Relaxed structures from a DFT study of interstitial O near the interface of Al2O3 on Ge(001)

They can include metastable forms and reference structures, such as a clean host or a free molecule. Learned potentials proposed many of the starting structures, and made any amorphous part.

A periodic cell (Al52Ge96H4O91, charge -2), relaxed in r2SCAN:
243
Lattice="11.3521 0 0 0 11.3521 0 0.9681 0.4424 29.8057" pbc="T T T"
Ge 5.141 10.483 0.449
Ge 2.126 1.88 0.543
Ge 4.406 4.244 0.487
Ge 9.438 9.666 0.572
Ge 7.458 1.421 0.713
O 9.363 7.853 0.738
Ge 10.684 4.855 0.836
Ge 7.653 7.25 0.836
Ge 1.07 6.647 0.893
Ge 3.411 0.179 1.897
Ge 6.003 2.942 1.957
Ge 0.408 2.993 1.952
Ge 3.11 5.771 1.961
Ge 0.201 8.669 2.003
Ge 6.072 8.731 1.951
Ge 8.883 5.66 2.233
Ge 8.792 11.363 2.173
Ge 4.616 7.225 3.317
Ge 1.865 10.001 3.28
Ge 10.373 1.464 3.367
Ge 4.674 1.528 3.477
Ge 1.848 4.292 3.488
Ge 7.398 4.269 3.496
Ge 10.288 7.215 3.555
Ge 7.423 9.968 3.594
Ge 8.894 2.847 4.833
Ge 6.017 5.798 4.816
Ge 3.235 8.626 4.797
Ge 0.465 11.41 4.777
Ge 6.035 0.091 4.924
Ge 3.235 2.897 4.908
Ge 0.378 5.735 4.863
Ge 8.877 8.583 4.974
Ge 1.795 7.196 6.239
Ge 1.792 1.481 6.291
Ge 7.484 1.484 6.317
Ge 10.299 4.317 6.251
Ge 4.626 4.377 6.274
Ge 7.427 7.168 6.318
Ge 4.61 10.008 6.289
Ge 10.332 10.058 6.262
Ge 0.348 2.915 7.682
Ge 6.048 2.948 7.684
Ge 8.879 5.735 7.677
Ge 3.195 5.783 7.683
Ge 0.359 8.601 7.668
Ge 6.027 8.616 7.712
Ge 3.203 11.416 7.703
Ge 8.911 11.438 7.721
Ge 4.622 1.51 9.108
Ge 10.297 1.528 9.133
Ge 7.471 4.344 9.107
Ge 1.764 4.355 9.1
Ge 4.596 7.205 9.104
Ge 10.278 7.179 9.107
Ge 1.76 10.018 9.091
Ge 7.458 10.023 9.128
Ge 3.15 2.899 10.517
Ge 8.858 2.93 10.543
Ge 0.353 5.775 10.542
Ge 6.045 5.79 10.47
Ge 3.153 8.607 10.502
Ge 8.854 8.594 10.544
Ge 0.377 11.455 10.505
Ge 6.065 11.479 10.55
Ge 4.609 4.365 11.823
Ge 4.555 10.052 11.874
Ge 10.279 10.081 11.888
Ge 1.735 1.491 12.007
Ge 7.481 1.538 12.024
Ge 10.297 4.32 11.954
Ge 1.742 7.243 11.974
Ge 7.399 7.179 11.962
Ge 5.972 3.017 13.318
Ge 3.218 5.754 13.252
Ge 8.871 5.752 13.332
Ge 5.912 8.643 13.3
Ge 11.663 8.739 13.355
Ge 3.182 11.404 13.397
Ge 8.996 11.486 13.413
Ge 11.594 2.836 13.454
Ge 1.834 4.296 14.632
Ge 7.389 10.077 14.596
Ge 4.676 1.474 14.739
Ge 10.221 7.291 14.694
Ge 7.474 4.32 14.781
Ge 4.497 7.199 14.753
Ge 1.661 10.146 14.916
Ge 10.147 1.615 15.141
Ge 11.792 5.86 15.828
Ge 6.485 0.482 15.976
Ge 6.276 6.055 15.988
Ge 8.576 8.566 16.032
Ge 3.12 2.778 16.104
Ge 2.787 8.354 16.146
Ge 7.95 2.472 16.354
Ge 0.576 0.433 16.56
O 7.473 7.239 16.682
O 1.506 7.052 16.83
H 11.07 5.16 16.993
O 1.772 1.908 17.094
O 6.36 3.148 17.362
O 9.089 9.505 17.387
H 6.004 11.495 17.373
O 3.568 9.141 17.463
O 3.572 3.559 17.643
O 5.768 5.857 17.715
O 8.695 2.338 18.044
O 11.694 11.001 18.081
O 6.453 9.157 18.194
Al 5.23 4.232 18.386
Al 6.573 7.354 18.546
Al 1.828 3.158 18.563
Al 0.979 6.769 18.586
Al 4.76 9.186 18.69
O 1.67 5.099 18.811
Al 7.024 2.422 18.954
O 11.394 3.07 18.968
Al 8.321 9.378 18.987
O 5.743 1.296 19.209
O 1.248 8.338 19.187
O 10.732 6.22 19.318
O 8.114 7.584 19.388
Al 11.673 9.79 19.384
Al 9.847 2.233 19.522
O 5.02 7.683 19.568
O 6.583 3.959 19.722
O 4.343 4.793 19.811
O 10.037 9.174 19.838
O 4.424 10.408 19.922
Al 11.18 4.59 20.021
O 7.67 10.675 20.03
O 2.469 3.018 20.216
Al 5.986 11.315 20.213
O 8.082 1.898 20.32
Al 2.691 4.935 20.338
Al 9.765 7.442 20.329
O 10.239 0.708 20.536
O 9.736 3.757 20.655
O 1.326 10.711 20.691
Al 5.596 4.444 21.128
O 2.93 6.581 21.1
Al 3.062 10.492 21.09
Al 8.527 0.329 21.332
O 1.034 4.969 21.278
Al 4.502 7.523 21.275
Al 8.364 3.144 21.575
Al 11.584 0.453 21.653
O 5.625 6.142 21.683
O 11.136 7.373 21.718
O 8.743 6.983 21.802
Al 2.671 2.409 21.872
Al 1.366 6.609 21.945
O 3.406 0.676 22.004
O 3.467 9.009 22.006
O 6.212 11.541 21.986
O 4.516 3.336 22.05
O 6.195 8.531 22.05
O 0.918 1.916 22.312
O 7.222 4.236 22.313
Al 7.039 7.003 22.268
O 8.774 1.702 22.544
O 8.467 10.349 22.634
Al 4.855 0.625 23.067
Al 9.994 7.11 23.059
Al 6.714 9.888 23.059
O 11.224 10.901 23.143
O 2.516 3.288 23.48
O 1.669 6.705 23.608
Al 4.237 3.504 23.8
Al 3.789 9.082 23.776
O 5.053 10.394 23.849
O 7.356 6.464 23.931
Al 9.708 10.258 23.97
Al 0.844 2.718 24.06
Al 7.061 4.619 24.081
O 10.337 5.793 24.23
O 9.94 8.463 24.162
O 4.74 1.866 24.296
Al 8.801 1.872 24.258
O 10.235 2.924 24.412
O 4.39 7.599 24.355
O 7.306 2.799 24.539
O 5.254 4.808 24.499
O 2.519 10.023 24.644
Al 0.981 10.925 24.571
O 7.058 9.129 24.734
Al 12.076 5.943 24.759
O 8.94 11.6 24.931
O 1.255 1.251 25.047
O 0.831 4.251 25.195
Al 9.869 4.42 25.397
Al 4.844 6.364 25.449
Al 7.573 7.509 25.358
O 11.13 10.073 25.559
O 8.093 4.734 25.659
Al 5.06 1.523 26.047
Al 10.609 8.258 25.983
O 6.473 0.457 26.076
Al 6.301 10.044 26.124
O 11.94 6.987 26.177
Al 7.216 3.273 26.31
O 8.941 7.7 26.404
Al 3.156 10.151 26.392
O 3.642 0.592 26.456
O 6.29 6.89 26.455
O 2.716 3.091 26.668
O 3.712 5.871 26.711
Al 8.301 11.714 26.667
Al 2.05 1.444 26.786
O 5.555 3.045 26.786
O 8.413 2.181 26.903
O 4.806 9.603 26.859
Al 12.209 3.85 26.979
O 10.389 4.063 27.042
O 2.686 8.495 26.982
O 7.782 10.019 27.122
O 1.613 10.976 27.212
Al 2.084 6.827 27.32
O 9.927 0.445 27.442
Al 11.175 10.591 27.417
O 11.878 2.183 27.496
Al 3.443 4.334 27.623
Al 10.068 2.28 27.748
O 10.594 8.944 27.657
O 1.74 5.08 27.883
Al 8.831 8.867 27.989
Al 6.43 6.845 28.281
Al 3.844 8.599 28.43
O 6.245 5.203 28.874
O 8.045 7.467 28.893
H 5.646 10.396 28.924
O 2.512 1.339 29.021
O 2.562 7.291 29.015
O 5.257 7.823 29.019
Al 2.013 11.014 29.021
O 11.643 10.767 29.248
H 11.039 5.013 29.284
O 9.574 2.564 29.424
O 3.979 3.731 29.366
O 3.257 9.944 29.385
O 8.89 9.982 29.449
O 7.146 0.929 29.691

A periodic cell (Al52Ge96H4O91), relaxed in r2SCAN:
243
Lattice="11.3521 0 0 0 11.3521 0 0.9681 0.4424 29.8057" pbc="T T T"
Ge 5.066 10.534 0.409
Ge 2.105 1.933 0.527
Ge 4.431 4.21 0.476
O 8.832 8.511 0.494
Ge 7.493 1.409 0.669
Ge 10.653 4.848 0.744
Ge 1.136 6.52 0.816
Ge 7.454 7.252 0.876
Ge 10.108 9.789 1.069
Ge 3.406 0.282 1.885
Ge 6.017 2.919 1.927
Ge 0.356 3.011 1.933
Ge 3.129 5.716 1.968
Ge 5.9 8.771 1.957
Ge 8.786 0.083 2.216
Ge 8.907 5.748 2.154
Ge 0.407 8.449 2.159
Ge 4.523 7.247 3.337
Ge 1.861 10.121 3.289
Ge 10.319 1.555 3.411
Ge 7.374 4.354 3.423
Ge 4.672 1.574 3.499
Ge 1.804 4.292 3.479
Ge 7.377 9.972 3.547
Ge 10.233 7.215 3.621
Ge 0.402 0.124 4.794
Ge 8.843 2.949 4.832
Ge 5.975 5.84 4.795
Ge 3.164 8.665 4.807
Ge 6.021 0.111 4.911
Ge 3.204 2.926 4.914
Ge 0.355 5.731 4.882
Ge 8.818 8.63 4.981
Ge 1.771 1.511 6.301
Ge 7.452 1.534 6.296
Ge 4.598 4.412 6.266
Ge 10.258 4.353 6.278
Ge 1.74 7.23 6.251
Ge 7.386 7.188 6.316
Ge 4.578 10.044 6.276
Ge 10.293 10.091 6.265
Ge 8.876 0.133 7.71
Ge 0.319 2.941 7.689
Ge 6.012 2.975 7.679
Ge 3.165 5.816 7.676
Ge 8.842 5.774 7.691
Ge 0.314 8.632 7.679
Ge 5.985 8.641 7.703
Ge 3.178 11.444 7.708
Ge 4.593 1.54 9.111
Ge 10.27 1.552 9.135
Ge 1.737 4.386 9.099
Ge 7.439 4.364 9.107
Ge 4.566 7.229 9.104
Ge 10.239 7.212 9.12
Ge 1.733 10.043 9.091
Ge 7.423 10.059 9.112
Ge 3.121 2.925 10.517
Ge 8.831 2.952 10.542
Ge 6.015 5.811 10.468
Ge 11.676 5.802 10.543
Ge 3.126 8.63 10.502
Ge 8.815 8.632 10.543
Ge 0.35 11.478 10.504
Ge 6.036 11.505 10.547
Ge 4.584 4.385 11.822
Ge 4.532 10.072 11.873
Ge 10.252 10.105 11.888
Ge 1.71 1.512 12.006
Ge 7.458 1.555 12.021
Ge 10.273 4.339 11.952
Ge 7.37 7.202 11.959
Ge 1.719 7.263 11.974
Ge 5.949 3.032 13.311
Ge 3.194 5.771 13.252
Ge 8.846 5.772 13.326
Ge 5.886 8.661 13.302
Ge 11.64 8.757 13.352
Ge 3.158 11.422 13.394
Ge 8.972 11.507 13.416
Ge 11.571 2.855 13.454
Ge 1.816 4.309 14.631
Ge 7.371 10.087 14.597
Ge 4.661 1.486 14.73
Ge 10.205 7.303 14.687
Ge 7.457 4.328 14.773
Ge 4.479 7.209 14.752
Ge 1.645 10.155 14.914
Ge 10.131 1.631 15.146
Ge 11.775 5.872 15.826
Ge 6.464 0.489 15.977
Ge 6.263 6.062 15.983
Ge 8.564 8.574 16.029
Ge 3.11 2.787 16.098
Ge 2.772 8.36 16.146
Ge 7.925 2.483 16.363
Ge 0.564 0.442 16.56
O 7.467 7.24 16.671
O 1.494 7.057 16.823
H 11.048 5.174 16.989
O 1.764 1.911 17.081
O 6.359 3.143 17.362
O 9.09 9.506 17.381
H 5.97 11.516 17.374
O 3.569 9.14 17.455
O 3.57 3.556 17.637
O 5.767 5.854 17.709
O 8.69 2.333 18.043
O 11.695 11.005 18.078
O 6.457 9.155 18.187
Al 5.23 4.23 18.384
Al 6.578 7.351 18.542
Al 1.826 3.152 18.56
Al 0.979 6.765 18.586
Al 4.763 9.182 18.681
O 1.669 5.093 18.806
Al 7.027 2.415 18.962
O 11.394 3.064 18.964
Al 8.324 9.374 18.984
O 5.749 1.286 19.209
O 1.253 8.336 19.183
O 10.735 6.216 19.322
O 8.117 7.579 19.387
Al 11.675 9.786 19.378
Al 9.851 2.225 19.52
O 5.03 7.68 19.562
O 6.588 3.955 19.72
O 4.344 4.783 19.812
O 10.04 9.17 19.834
O 4.427 10.4 19.917
Al 11.182 4.585 20.02
O 7.674 10.663 20.036
O 2.469 3.011 20.214
Al 5.99 11.303 20.212
O 8.087 1.889 20.325
Al 2.691 4.927 20.332
Al 9.767 7.439 20.325
O 10.242 0.698 20.539
O 9.744 3.745 20.66
O 1.327 10.7 20.693
Al 5.598 4.431 21.124
O 2.936 6.575 21.09
Al 3.065 10.482 21.08
Al 8.533 0.319 21.327
O 1.038 4.966 21.279
Al 4.507 7.507 21.26
Al 8.375 3.131 21.579
Al 11.586 0.438 21.654
O 5.631 6.129 21.684
O 11.146 7.378 21.719
O 8.753 6.981 21.81
Al 2.68 2.394 21.863
Al 1.374 6.611 21.933
O 3.41 0.66 22.009
O 4.532 3.313 22.047
O 3.48 8.999 21.997
O 6.213 11.52 21.99
O 6.203 8.517 22.074
O 0.925 1.899 22.316
O 7.234 4.217 22.326
Al 7.047 6.988 22.265
O 8.782 1.684 22.551
O 8.467 10.345 22.648
Al 4.86 0.61 23.066
Al 10.011 7.108 23.055
Al 6.718 9.883 23.066
O 11.223 10.887 23.155
O 2.531 3.265 23.48
O 1.687 6.706 23.599
Al 4.252 3.483 23.792
Al 3.805 9.07 23.756
O 7.362 6.448 23.936
O 5.065 10.385 23.873
Al 0.856 2.7 24.044
Al 9.703 10.248 23.965
Al 7.081 4.594 24.086
O 10.351 5.791 24.236
O 9.959 8.457 24.177
O 4.766 1.851 24.303
Al 8.821 1.851 24.261
O 10.252 2.905 24.424
O 4.409 7.604 24.373
O 5.273 4.785 24.503
O 7.328 2.772 24.568
O 2.531 10.009 24.636
Al 0.986 10.902 24.568
Al 12.097 5.929 24.738
O 7.092 9.132 24.769
O 1.266 1.23 25.044
O 8.975 11.586 24.97
O 0.847 4.24 25.185
Al 7.603 7.497 25.343
Al 9.896 4.408 25.396
Al 4.88 6.348 25.424
O 11.167 10.056 25.603
O 8.118 4.718 25.67
Al 5.09 1.509 26.047
Al 10.671 8.254 25.971
O 6.506 0.441 26.129
O 11.983 6.972 26.167
Al 6.339 10.03 26.162
Al 7.245 3.255 26.327
O 3.665 0.571 26.448
O 8.98 7.676 26.402
Al 3.188 10.134 26.358
O 6.321 6.885 26.453
O 2.744 3.075 26.636
Al 2.069 1.432 26.74
O 3.759 5.864 26.703
Al 8.34 11.706 26.702
O 5.573 3.034 26.811
O 8.445 2.168 26.943
O 4.838 9.605 26.912
Al 0.896 3.84 26.963
O 10.426 4.055 27.048
O 2.729 8.492 26.969
O 7.821 10.002 27.197
O 1.641 10.961 27.234
Al 2.137 6.811 27.279
O 9.954 0.416 27.528
O 11.917 2.172 27.498
Al 11.204 10.56 27.474
Al 3.498 4.308 27.579
O 10.639 8.901 27.69
Al 10.111 2.278 27.752
O 1.79 5.064 27.873
Al 8.871 8.757 27.916
Al 6.429 6.817 28.261
Al 3.903 8.611 28.405
O 6.268 5.184 28.873
O 8.063 7.414 28.909
H 5.599 10.475 28.866
O 2.602 1.353 29.002
O 2.593 7.301 28.978
O 5.292 7.81 29.036
Al 2.137 11.031 28.982
H 11.008 5.038 29.187
O 11.777 10.779 29.349
O 9.627 2.592 29.436
O 3.988 3.747 29.364
O 3.31 9.915 29.43
O 8.929 9.835 29.468
O 7.26 0.82 29.651

A periodic cell (Al52Ge96H4O91), relaxed in r2SCAN:
243
Lattice="11.3521 0 0 0 11.3521 0 0.9681 0.4424 29.8057" pbc="T T T"
O 8.506 8.775 0.039
Ge 4.974 10.665 0.403
Ge 4.356 4.277 0.521
Ge 7.386 1.606 0.647
Ge 2.014 1.989 0.56
Ge 10.574 4.959 0.743
Ge 1.05 6.624 0.83
Ge 7.44 7.488 0.816
Ge 9.837 9.762 0.84
Ge 3.31 0.353 1.915
Ge 0.269 3.108 1.931
Ge 5.816 8.875 1.941
Ge 5.905 2.999 1.987
Ge 3.048 5.815 1.969
Ge 8.749 0.192 2.073
Ge 8.814 5.905 2.11
Ge 0.169 8.531 2.104
Ge 1.711 10.164 3.234
Ge 4.459 7.329 3.324
Ge 10.249 1.614 3.375
Ge 7.304 4.472 3.39
Ge 4.58 1.636 3.531
Ge 1.74 4.371 3.475
Ge 7.339 10.098 3.476
Ge 10.151 7.264 3.646
Ge 0.325 0.192 4.776
Ge 8.771 3.027 4.785
Ge 5.911 5.925 4.789
Ge 3.062 8.733 4.763
Ge 5.968 0.174 4.896
Ge 3.12 2.996 4.924
Ge 0.29 5.791 4.888
Ge 8.74 8.724 4.95
Ge 1.681 7.29 6.242
Ge 4.505 10.098 6.238
Ge 1.695 1.568 6.296
Ge 7.393 1.608 6.272
Ge 10.192 4.4 6.264
Ge 4.538 4.479 6.255
Ge 7.323 7.272 6.3
Ge 10.227 10.155 6.252
Ge 3.121 0.147 7.687
Ge 8.816 0.199 7.693
Ge 0.25 2.993 7.686
Ge 5.954 3.035 7.666
Ge 8.782 5.837 7.668
Ge 3.108 5.875 7.669
Ge 0.254 8.691 7.666
Ge 5.911 8.701 7.688
Ge 4.542 1.586 9.095
Ge 10.216 1.595 9.131
Ge 1.685 4.432 9.088
Ge 7.391 4.416 9.092
Ge 4.516 7.276 9.098
Ge 10.19 7.258 9.107
Ge 1.687 10.089 9.078
Ge 7.366 10.112 9.092
Ge 5.987 0.196 10.536
Ge 11.656 0.167 10.496
Ge 3.073 2.967 10.507
Ge 8.784 2.997 10.533
Ge 11.629 5.844 10.535
Ge 5.969 5.855 10.459
Ge 3.078 8.672 10.494
Ge 8.765 8.678 10.526
Ge 4.547 4.418 11.813
Ge 10.236 4.371 11.946
Ge 7.333 7.236 11.948
Ge 4.495 10.104 11.865
Ge 10.215 10.137 11.882
Ge 1.67 1.544 12
Ge 7.419 1.589 12.01
Ge 1.683 7.295 11.967
Ge 3.159 5.796 13.247
Ge 5.921 3.065 13.301
Ge 8.809 5.798 13.318
Ge 5.852 8.688 13.295
Ge 11.61 8.786 13.347
Ge 3.127 11.452 13.386
Ge 8.932 11.533 13.412
Ge 11.537 2.883 13.454
Ge 1.794 4.323 14.633
Ge 7.341 10.099 14.598
Ge 4.647 1.505 14.713
Ge 4.466 7.217 14.746
Ge 10.184 7.317 14.674
Ge 7.449 4.324 14.771
Ge 1.638 10.161 14.914
Ge 10.121 1.628 15.152
Ge 11.753 5.889 15.82
Ge 6.44 0.501 15.976
Ge 6.254 6.058 15.974
Ge 8.55 8.581 16.016
Ge 3.106 2.796 16.091
Ge 2.772 8.361 16.15
Ge 7.939 2.468 16.375
Ge 0.569 0.433 16.567
O 7.462 7.237 16.662
O 1.489 7.058 16.82
H 11.027 5.2 16.989
O 1.771 1.904 17.079
O 6.39 3.122 17.378
O 9.103 9.498 17.369
H 5.92 11.525 17.365
O 3.577 9.115 17.472
O 3.591 3.535 17.639
O 5.777 5.836 17.706
O 8.712 2.302 18.067
O 11.725 10.986 18.086
O 6.479 9.142 18.187
Al 5.26 4.208 18.387
Al 6.607 7.333 18.528
Al 1.848 3.125 18.566
Al 0.997 6.735 18.581
Al 4.787 9.157 18.684
O 1.695 5.066 18.799
Al 7.062 2.397 18.987
O 11.417 3.037 18.978
Al 8.352 9.355 18.974
O 5.78 1.272 19.235
O 1.272 8.3 19.198
O 10.755 6.18 19.323
O 8.146 7.558 19.375
Al 11.705 9.76 19.381
Al 9.88 2.194 19.537
O 5.073 7.656 19.567
O 6.626 3.944 19.725
O 4.374 4.738 19.824
O 10.066 9.145 19.825
O 4.461 10.371 19.927
Al 11.206 4.555 20.032
O 7.709 10.639 20.033
O 2.493 2.982 20.224
Al 6.025 11.274 20.215
Al 2.718 4.9 20.323
Al 9.787 7.413 20.309
O 8.117 1.864 20.361
O 10.277 0.662 20.553
O 9.785 3.707 20.696
O 1.365 10.665 20.705
Al 5.631 4.385 21.131
O 2.972 6.556 21.055
Al 3.105 10.445 21.095
O 1.071 4.95 21.276
Al 4.546 7.467 21.258
Al 8.556 11.636 21.335
Al 8.434 3.078 21.631
Al 11.627 0.405 21.665
O 5.659 6.081 21.697
O 11.178 7.365 21.701
O 8.784 6.934 21.803
Al 2.735 2.358 21.871
Al 1.413 6.609 21.895
O 3.461 0.621 22.022
O 3.525 8.958 22.009
O 6.272 11.484 21.992
O 4.575 3.26 22.06
O 6.249 8.462 22.101
O 0.979 1.855 22.336
Al 7.082 6.925 22.279
O 7.269 4.157 22.354
O 8.858 1.618 22.584
O 8.501 10.291 22.645
Al 10.054 7.065 23.032
Al 4.919 0.566 23.069
Al 6.76 9.828 23.089
O 11.283 10.846 23.179
O 2.592 3.207 23.507
O 1.757 6.686 23.554
Al 4.314 3.42 23.811
Al 3.862 9.028 23.767
O 7.408 6.381 23.948
Al 9.751 10.186 23.917
O 5.127 10.338 23.869
Al 0.915 2.65 24.065
Al 7.126 4.521 24.117
O 10.423 5.759 24.208
O 10.021 8.417 24.157
O 4.862 1.797 24.32
Al 8.931 1.782 24.299
O 10.333 2.872 24.429
O 4.451 7.56 24.399
O 5.317 4.724 24.541
O 7.427 2.69 24.583
O 2.621 10.011 24.643
Al 1.059 10.87 24.588
Al 0.832 5.883 24.685
O 7.156 9.073 24.811
O 9.099 11.492 24.993
O 1.322 1.197 25.086
O 0.901 4.21 25.181
Al 9.972 4.391 25.379
Al 4.907 6.296 25.449
Al 7.639 7.419 25.358
O 11.324 9.932 25.641
O 8.191 4.654 25.671
Al 10.733 8.15 25.912
Al 5.223 1.442 26.064
O 12.07 6.926 26.1
Al 6.439 9.922 26.249
O 6.626 11.682 26.154
Al 7.399 3.153 26.341
O 9.048 7.584 26.377
Al 3.283 10.158 26.364
O 3.75 0.596 26.484
O 6.35 6.84 26.468
O 2.759 3.098 26.725
O 3.766 5.871 26.737
Al 8.418 11.597 26.7
Al 2.107 1.441 26.802
O 5.765 2.91 26.843
O 8.662 2.053 26.879
O 4.897 9.575 26.936
Al 0.922 3.856 26.962
O 2.747 8.527 26.986
O 10.466 4.157 27.064
Al 2.146 6.842 27.281
O 7.926 9.895 27.308
O 1.767 10.962 27.252
O 11.874 2.201 27.486
Al 11.458 10.28 27.468
O 10.06 11.379 27.511
Al 3.431 4.373 27.676
O 10.768 8.679 27.673
Al 10.109 2.512 27.948
O 1.761 5.107 27.897
Al 9.01 8.597 27.93
Al 6.408 6.795 28.28
Al 3.912 8.611 28.438
O 9.936 0.831 28.739
H 5.576 10.609 28.838
O 6.185 5.176 28.89
O 8.02 7.416 28.897
O 2.538 1.373 29.037
O 2.571 7.338 28.989
Al 2.206 11.023 29.029
O 5.287 7.798 29.06
H 10.979 5.166 29.163
O 11.887 10.541 29.276
O 9.305 3.122 29.449
O 3.923 3.786 29.407
O 3.401 9.935 29.473
O 7.181 0.946 29.667
